First-principles data

Formula & Symmetry & Theory & Debye characteristic temperature from elastic data [K] \\
\hline
orthorhombic In$_{5}$GaN$_{6}$ & Pmm2 & GFN1-xTB (tight binding) & 307.3 \\